Computed values

added bromine atom in amorphous Ti₃₇Al₂₇C₃₆, in one cell, at the most stable site, with nearby atoms Al 2.54, Ti 2.54, Ti 2.72, Ti 2.75, Al 2.79, Ti 2.93, Ti 3.18 Å away by r2SCAN (remark: a most stable site has a host atom moved to another place, and a lower one may have been missed; a learned potential made the glass) => frequency of the lowest of three localized Br vibrations with the host held fixed 138 cm⁻¹, partial-Hessian vibrational frequency (only the Br atom displaced, middle of three modes) 152 cm⁻¹, highest of the three normal-mode frequencies of bromine in a rigid host 194 cm⁻¹
added bromine atom in amorphous TaN, in one cell, at the highest saddle of the easiest endless path, with nearby atoms Ta 2.44, Ta 2.52, Ta 2.57, N 2.63, N 2.63, N 2.67, N 2.73, N 2.74, Ta 2.93, Ta 3.04 Å away by r2SCAN (remark: a learned potential made the glass; no mode is imaginary here, as the unstable one also moves the host) => frequency of the lowest of three localized Br vibrations with the host held fixed 140 cm⁻¹, partial-Hessian vibrational frequency (only the Br atom displaced, middle of three modes) 240 cm⁻¹, highest of the three normal-mode frequencies of bromine in a rigid host 303 cm⁻¹